DFT results

When Y2SSe2 in C2/m (on the lattice of Sc2SSe2) is calculated with PBEsol, the calculated energy gap is 0.2 eV. When TiHfNiAu in P4mm (constrained to the TiTaNiAu lattice) is calculated with r2SCAN, the ρph(300 K) in the ab plane is 15.05 μΩ-cm, the phonon-limited electrical resistivity ρc at 300 K is 22.11 μΩ-cm, the electron-phonon interaction constant lambda is 0.262 and the electron mean free path at 300 K is 7.848 nm. We ran LDA on ScAgCuCd in F-43m (remark: doubtful: it includes the strain energy of another functional's geometry) and found that its E_form is -0.2 eV per atom. When LiTlCd2F4Cl2 in I4mm (under an applied pressure of 1 GPa) is calculated with PET-OMat-S (machine-learned potential), the lowest zone-center optical phonon frequency (negative if imaginary) is -27.36 1/cm. We ran HSE06 on TiMoGe2Si2 in Amm2 (-2% strain applied along the [001] axis) and found that its calculated energy gap is 0.0 eV. We ran PBEsol on BaLaCuS2Te in Cmcm and found that its CBM effective mass is 0.76 m₀. When MgLaNO in Pmc2_1 is calculated with SevenNet-0 (machine-learned potential), the lowest zone-center optical phonon frequency (negative if imaginary) is 72.66 1/cm. Measurements on unstrained ZnSe (F-43m) find an electronic permittivity of 6 and a refractive index of 2.4 (at 2500 nm). We ran PBEsol on ZnSe in P63mc (on the lattice of ZnS) and found that its lowest zone-center optical phonon frequency (negative if imaginary) is 17.83 1/cm, its average electronic part of the relative permittivity is 7.194, its long-wavelength refractive index n∞ averaged over polarisation directions is 2.682 and its birefringence Δn (ne − no) is 0.005. We ran RPA@r2SCAN on ZnWF6 in P312 (remark: doubtful: a missing or small moment may come from starting with too little spin, or none) and found that its E_form is -2.4 eV per atom. We ran PET-OMAD-S (machine-learned potential) on MgWRh2 in P4/mmm and found that its cell volume per atom is 15 Å³/atom. When VNb2Rh3 in P4/mmm is calculated with r2SCAN+rVV10, the cell volume per atom is 15 Å³/atom. When BaPb3Se4 in Cmmm (constrained to the SrPb3Se4 lattice) is calculated with DD-RSH-CAM+SOC, the calculated minimum direct band gap is 0.437 eV.